Compound  Space group  Case  Theory  Result
Na₆Mn₂C₂AsPO₁₄  Pm  -  PET-OMat-S (machine-learned potential)  maximum zone-centre phonon frequency ω_max of the modelled cell 1487 cm⁻¹; energy relative to the composition-weighted average of Na₃MnCPO₇ and Na₃MnCAsO₇ in their P21/m forms 1.842 meV per atom
Hf₈Zr₄Al₃Ga  Fmm2  -  PET-OMat-S (machine-learned potential)  maximum zone-centre phonon frequency ω_max of the modelled cell 241.8 cm⁻¹; energy relative to the composition-weighted average of Hf₂ZrAl and Hf₂ZrGa in their Pmm2 forms 1.347 meV per atom
TeMoO₆  P4cc  -  r2SCAN  maximum zone-centre phonon frequency ω_max of the modelled cell 1071 cm⁻¹
NaLiO  Pnma  -  PBEsol  maximum zone-centre phonon frequency ω_max of the modelled cell 557.3 cm⁻¹
Cd₄TeSe₃  P4̄3m  -  PBE+D3(BJ)  maximum zone-centre phonon frequency ω_max of the modelled cell 178.4 cm⁻¹; energy relative to the composition-weighted average of CdTe and CdSe in their F4̄3m forms 10.06 meV per atom
GeS  -  freestanding sheet  LDA  maximum zone-centre phonon frequency ω_max of the modelled cell 339.1 cm⁻¹
Al2PSb  Cm  -  PET-OMat-S (machine-learned potential)  maximum zone-centre phonon frequency ω_max of the modelled cell 404.1 cm⁻¹
3C-SiC  F-43m  -  WC  maximum zone-centre phonon frequency ω_max of the modelled cell 817.6 cm⁻¹; mixing energy relative to Si and C in the Fd3̄m structure -264.8 meV per atom
BaSr2PbO  P4/mmm  -  PBEsol  maximum zone-centre phonon frequency ω_max of the modelled cell 254.6 cm⁻¹; energy relative to the composition-weighted average of Ba₃PbO and Sr₃PbO in their Pm3̄m forms 23.16 meV per atom
K₂AgSb  Cmcm  -  PBE  maximum zone-centre phonon frequency ω_max of the modelled cell 182.1 cm⁻¹
MoO₃  P4/nmm  -  PBE  maximum zone-centre phonon frequency ω_max of the modelled cell 964.2 cm⁻¹
CsRbCl₂  P4/mmm  -  MACE-MPA-0 (machine-learned potential)  maximum zone-centre phonon frequency ω_max of the modelled cell 129.7 cm⁻¹; energy relative to the composition-weighted average of RbCl and CsCl in their Pm3̄m forms 9.047 meV per atom
InGa₃P₂As₂  Fmm2  -  GFN1-xTB (tight binding)  maximum zone-centre phonon frequency ω_max of the modelled cell 337.6 cm⁻¹; energy relative to the composition-weighted average of In₂PAs and Ga₂PAs in their P4̄m2 forms -127.8 meV per atom
BaSrPb₂O₆  Imm2  -  PBEsol  maximum zone-centre phonon frequency ω_max of the modelled cell 593.0 cm⁻¹
HfGeO₄  Cmmm  -  PBE  maximum zone-centre phonon frequency ω_max of the modelled cell 769.4 cm⁻¹
3C-AlN  -  -  rev-vdW-DF2  maximum zone-centre phonon frequency ω_max of the modelled cell 702.0 cm⁻¹
Cd₃Hg₃S₃TeSe₂  P31m  -  PBE  maximum zone-centre phonon frequency ω_max of the modelled cell 244.1 cm⁻¹; energy relative to the composition-weighted average of CdHgSSe and CdHgSTe in their P3m1 forms -0.510 meV per atom
HfTiV₂O₈  C222  -  PET-OMat-S (machine-learned potential)  maximum zone-centre phonon frequency ω_max of the modelled cell 794.1 cm⁻¹
AlGa3P4  P-43m  -  PBE  maximum zone-centre phonon frequency ω_max of the modelled cell 417.4 cm⁻¹; energy relative to the composition-weighted average of GaP and AlP in their F4̄3m forms 2.361 meV per atom
BP  -  freestanding sheet  GFN1-xTB (tight binding)  maximum zone-centre phonon frequency ω_max of the modelled cell 908.2 cm⁻¹
In4Ga2ScAlN8  C2  -  PBE  maximum zone-centre phonon frequency ω_max of the modelled cell 634.9 cm⁻¹; energy relative to the composition-weighted average of In₂GaAlN₄ and In₂GaScN₄ in their I4̄ forms 8.818 meV per atom
Li₂Sb₂Se₃S  Pm  -  PET-OMat-S (machine-learned potential)  maximum zone-centre phonon frequency ω_max of the modelled cell 223.1 cm⁻¹
wurtzite SnC  P6₃mc  -  r2SCAN  maximum zone-centre phonon frequency ω_max of the modelled cell 647.5 cm⁻¹
HfSnSi₂O₈  Fmm2  -  SevenNet-0 (machine-learned potential)  maximum zone-centre phonon frequency ω_max of the modelled cell 1081 cm⁻¹